Q: What does PBEsol give for CoNi2Cu (P4/mmm)?
A: The magnetic moment is 0.68 μB/atom.